With r2SCAN+rVV10//rev-vdW-DF2, we obtain for the elementary step cyclo[CH₂CH₂CH₂CHCH]* → cyclo[CH₂CH₂CHCHCH]* + H* on the Ru(0001) surface (remark: the same calculation in rev-vdW-DF2 missed its lab check) an activation barrier relative to the adsorbed reactant of 0.23 eV and an apparent activation energy relative to the gas-phase reactant of -1.62 eV.

With RPBE//rev-vdW-DF2, we obtain for HCl(ads) → Cl(ads) + H(ads) on Mo(321) with 9.0 Cl atoms per nm² preadsorbed (1.11 nm² cell) (remark: the layer rearranges into a higher form than its reference, and a lower one may exist; the saddle is mainly another motion than the bond's breaking) an activation barrier relative to the adsorbed reactant of 1.06 eV, an E_a,rev (from separately adsorbed products) of 1.68 eV and an apparent activation energy relative to the gas-phase reactant of 1.12 eV.